Calculated properties

crystal, system, theory, remark, Q_Bader of Ti (ground state) [e], ground-state spin moment on the titanium atom [Bohr magnetons]
bare TiN (100) substrate, "surface Ti atom (bonded to 5 N, and to F of the adsorbate; 0.2 Å above the adsorbate-free surface's top heavy atom) beside the adsorbed product of the step MoF6 → MoF5* + F*, coverage 0.86 per nm²", r²SCAN on r²SCAN+rVV10 geometries, the program warned about the relaxation's electronic state; may be in another magnetic state; the product may have lower forms, 2.05, 0.00